amorphous Si3N4 film surface with NH2 and NH site densities of 4.3 and 4.3 nm⁻², respectively, reaction N-H* + Hf(MeCp)2Me2 → N-Hf(MeCp)2Me* + CH4 (Hf(MeCp)2Me2 = dimethylbis(methylcyclopentadienyl)hafnium) at a full inhibitor layer of acetylacetone (enol) (bound by Hacac + NH2* → C5H7O2* + NH3; 3.4 per nm²), 1.16 nm² surface unit cell, gas-phase pressure of 10 Pa / transition-state theory on ωB97M-V//r²SCAN+rVV10 (remark: not checked against measurements; from a constrained structure, not a true saddle; its edge-sharing tetrahedra may be unusually reactive; one patch of a glass that a learned potential made; the final products' energy is unknown; the slab has a lower form; with estimated vibrations) / log₁₀ of the net reaction rate per surface site (s⁻¹) at 150 °C, side reactions ignored: -96.0 / log₁₀ of the net reaction rate per surface site (s⁻¹) at 250 °C, side reactions ignored: -78.3 / log₁₀ of the net reaction rate per surface site (s⁻¹) at 350 °C, side reactions ignored: -66.2
a-HfO2 (6.7 OH/nm²), reaction SnCl4 → SnCl3* + Cl*, 1.19 nm² surface unit cell, gas-phase pressure of 10 Pa / transition-state theory on r²SCAN+rVV10 (remark: this method missed its lab check on sticking probabilities; one patch of a glass that a learned potential made; the product can fall back, so it assumes a further step that takes 1 s) / log₁₀ of the net reaction rate per surface site (s⁻¹) at 150 °C, side reactions ignored: -5.2 / log₁₀ of the net reaction rate per surface site (s⁻¹) at 250 °C, side reactions ignored: -4.2 / log₁₀ of the net reaction rate per surface site (s⁻¹) at 350 °C, side reactions ignored: -3.6 / log₁₀ of the net reaction rate per surface site (s⁻¹) at 450 °C, side reactions ignored: -3.1
pristine Ru(0001), reaction Hf(OtBu)4 → C16H35HfO4* + H* (by C-H scission; Hf(OtBu)4 = tetrakis(tert-butoxo)hafnium) at a full inhibitor layer of pyridine (bound by pyridine → pyridine*; 2.5 per nm²), less one molecule per cell,, 1.57 nm² surface unit cell, gas-phase pressure of 10 Pa / transition-state theory on r²SCAN+rVV10 (remark: not checked against measurements; assumes that the H is carried off; with estimated vibrations) / log₁₀ of the net reaction rate per surface site (s⁻¹) at 150 °C, side reactions ignored: 2.7 / log₁₀ of the net reaction rate per surface site (s⁻¹) at 250 °C, side reactions ignored: 1.1 / log₁₀ of the net reaction rate per surface site (s⁻¹) at 350 °C, side reactions ignored: 0.0
methylated a-SiO2 (SiOCH model) with 2.8 Si-CH3 and 1.4 OH per nm², reaction O-[C6H15Si]* + Ru(EtCp)2 → O-Ru(EtCp)* + [C6H15Si]EtCp (Ru(EtCp)2 = bis(ethylcyclopentadienyl)ruthenium) at a full inhibitor layer of (tert-butyl)(dimethylamino)dimethylsilane (bound by SiMe2(tBu)(NMe2) + H* → SiC6H15* + C2H7N; 0.7 per nm²), 1.45 nm² surface unit cell, gas-phase pressure of 10 Pa / transition-state theory on optB88-vdW//r²SCAN+rVV10 (remark: not checked against measurements; a structure isn't fully relaxed; from a constrained structure, not a true saddle; one patch of a glass that a learned potential made; the final products' energy is unknown; the slab may have a lower form; with estimated vibrations) / log₁₀ of the net reaction rate per surface site (s⁻¹) at 150 °C, side reactions ignored: -29.9 / log₁₀ of the net reaction rate per surface site (s⁻¹) at 250 °C, side reactions ignored: -24.4 / log₁₀ of the net reaction rate per surface site (s⁻¹) at 350 °C, side reactions ignored: -20.7